First-principles data

According to HSE06 on r2SCAN geometries, a Ga atom (bonded to 4 O; 3.37 Å from the defect) at an O vacancy (charge 0; the missing O was bonded to 1 In, 2 Ga and 1 Zn; nearest metals Ga at 1.7 Å, Zn at 1.8 Å, In at 2.4 Å, Ga at 2.5 Å and Ga at 3.4 Å) in low-density non-crystalline InGaZnO4 (mass density 5.53 g/cm³) (remark: such values missed their lab check; a learned potential made the glass; the sign means little, as η is near 1) has a quadrupole coupling C_Q of ⁷¹Ga of 9.9 MHz.